Simulation summary

Measurements on CuO (C2/c) find a thermal conductivity of 13.5 W/(m K) (298 K).
Q: What does r2SCAN+U give for CuO [#84] (temperature: 300) (remark: without scattering by spins)?
A: The largest principal value of the r2SCAN+U BTE lattice thermal conductivity tensor at 300 K is 24.99 W/mK, the average lattice thermal conductivity of the isotopically pure crystal at 300 K (BTE, r2SCAN+U) is 25.08 W/mK, the lattice thermal conductivity along the a axis at 300 K from the Boltzmann transport equation with r2SCAN+U is 24.99 W/mK, the lattice thermal conductivity along the b axis at 300 K (BTE, r2SCAN+U) is 24.99 W/mK and the r²SCAN+U Boltzmann transport lattice thermal conductivity κ_lat along [001] at 300 K is 23.38 W/mK.

Task: estimate the Boltzmann equation in PET-OMat, on a structure that the potential relaxed and DFT didn't result for Pb2Fe2Si2O9 [#55] (temperature: 300).
Answer: MLIP-BTE fraction of phonon thermal conductivity arising from intermode tunneling at 300 K 26.00 %, τ_4ph⁻¹/τ_tot⁻¹ for heat-carrying phonons at T = 300 K (machine-learned potential, Boltzmann equation) 10.0 %, MLIP-BTE mean free path Λ50 at 50% thermal conductivity accumulation at 300 K 3.1 nm, a-axis lattice thermal conductivity at 300 K (BTE, machine-learned potential) 2.20 W/mK, lattice contribution to the thermal conductivity along b at 300 K (Boltzmann transport, ML interatomic potential) 1.36 W/mK and lattice thermal conductivity along the c axis at 300 K (BTE, MLIP) 1.68 W/mK

Q: What does evGW0 from r2SCAN give for YAlSeS2 [#62]?
A: The minimum direct band gap (evGW0) is 3.46 eV.

Q: What does vdW-DF-cx give for YMgTe2 [#164]?
A: The enthalpy of formation is -1.12 eV atom⁻¹.

Q: What does r2SCAN meta-GGA give for Ta6W [#65]?
A: The mass density is 16.45 g/cc, the signed distance to the hull of all other phases (positive above) is 106 meV/atom, the cohesive energy Ec is 7.89 eV atom⁻¹ and the density of states at the Fermi energy is 0.76 per eV per atom.

Measurements on NaPO3 (amorphous) find a density of 2.48 g/cm³.
Q: What does r2SCAN meta-GGA give for NaPO3 [#14]?
A: The mass density is 2.53 g/cc, the signed distance to the hull of all other phases (positive above) is 21 meV/atom and the cohesive energy Ec is 4.98 eV atom⁻¹.

Q: What does r2SCAN, from the Fermi surface give for ScHf3N4 [#221]?
A: The average plasma frequency ωp is 8.02 eV.

Task: estimate the r2SCAN meta-GGA result for ordered Ga0.25Al0.75N [#31].
Answer: enthalpy of formation -1.39 eV atom⁻¹

Task: estimate the r2SCAN, from the Fermi surface result for Ta2WRe [#225].
Answer: average plasma frequency ωp 6.92 eV

Task: estimate the a learned potential, on a structure that the potential relaxed and DFT didn't result for La4Se3O7 [#2].
Answer: V_MLIP (MLIP-relaxed geometry, not DFT-relaxed) 18.06 Å³/atom, MLIP formation energy (MLIP-relaxed structure, no DFT relaxation) -2.830 eV atom⁻¹ and MLIP energy above competing phases (MLIP-relaxed structure, no DFT relaxation) 43 meV/atom

Q: What does Meep, on r2SCAN with the gap of HSE06 give for Li3In2AlTe6 [#122]?
A: The wire-grid polarizer extinction ratio at 248 nm is 45.1 dB and the wire-grid transmission for the passed polarisation at 248 nm is 40 %.

Task: estimate the r2SCAN meta-GGA result for PbAl2Te4 [#56].
Answer: volume 34.3 Å³/atom